Computed values

| formula | symmetry | theory | result |
|---|---|---|---|
| Th5GeSb4 | I4/m | r2SCAN+rVV10 | zz component of the Ge electric-field-gradient tensor in its principal axis system 3.51 ×10²¹ V/m²; η of the EFG at Ge 0.00; absolute value of eQV_zz/h at the germanium nucleus 16.6 MHz; position of the highest-frequency peak in the germanium NQR spectrum 2.77 MHz; zz component of the Sb electric-field-gradient tensor in its principal axis system 2.69 ×10²¹ V/m²; η of the EFG at Sb 0.10 |
| Fr2In2As2O | C2/m | r2SCAN+rVV10 | zz component of the Fr electric-field-gradient tensor in its principal axis system -9.94 ×10²¹ V/m²; η of the EFG at Fr 0.20; zz component of the In electric-field-gradient tensor in its principal axis system -2.47 ×10²¹ V/m²; η of the EFG at In 0.97; absolute value of eQV_zz/h at the indium nucleus 46.0 MHz; position of the highest-frequency peak in the indium NQR spectrum 7.05 MHz |
| FeScIn2O6 | R3 | r2SCAN+U | zz component of the Fe electric-field-gradient tensor in its principal axis system 1.67 ×10²¹ V/m²; η of the EFG at Fe 0.00; zz component of the Sc electric-field-gradient tensor in its principal axis system 1.48 ×10²¹ V/m²; η of the EFG at Sc 0.00; absolute value of eQV_zz/h at the scandium nucleus 7.87 MHz; position of the highest-frequency peak in the scandium NQR spectrum 1.69 MHz |
| ScMg5Ga6 | Immm | r2SCAN | zz component of the Sc electric-field-gradient tensor in its principal axis system -0.32 ×10²¹ V/m²; η of the EFG at Sc 0.43; absolute value of eQV_zz/h at the scandium nucleus 1.72 MHz; position of the highest-frequency peak in the scandium NQR spectrum 0.361 MHz |
| Zr4Sb2AsP | P-3m1 | r2SCAN | zz component of the Sb electric-field-gradient tensor in its principal axis system -4.35 ×10²¹ V/m²; η of the EFG at Sb 0.00; absolute value of eQV_zz/h at the antimony nucleus 57.1 MHz; position of the highest-frequency peak in the antimony NQR spectrum 17.1 MHz; zz component of the As electric-field-gradient tensor in its principal axis system 1.64 ×10²¹ V/m²; η of the EFG at As 0.00 |
| La2MgNi4Ge3 | P-4m2 | r2SCAN | zz component of the La electric-field-gradient tensor in its principal axis system -5.66 ×10²¹ V/m²; η of the EFG at La 0.79; absolute value of eQV_zz/h at the lanthanum nucleus 28.2 MHz; position of the highest-frequency peak in the lanthanum NQR spectrum 5.63 MHz; zz component of the Mg electric-field-gradient tensor in its principal axis system 0.96 ×10²¹ V/m²; η of the EFG at Mg 0.00 |
| Ra2EuB6O12 | R-3 | r2SCAN | zz component of the B electric-field-gradient tensor in its principal axis system 2.53 ×10²¹ V/m²; η of the EFG at B 0.65; absolute value of eQV_zz/h at the boron nucleus 2.48 MHz; position of the highest-frequency peak in the boron NQR spectrum 1.32 MHz |
| Ni3InAs | Pmmn | r2SCAN | zz component of the In electric-field-gradient tensor in its principal axis system -13.3 ×10²¹ V/m²; η of the EFG at In 0.47; absolute value of eQV_zz/h at the indium nucleus 247 MHz; position of the highest-frequency peak in the indium NQR spectrum 40.5 MHz; zz component of the As electric-field-gradient tensor in its principal axis system -9.16 ×10²¹ V/m²; η of the EFG at As 0.60 |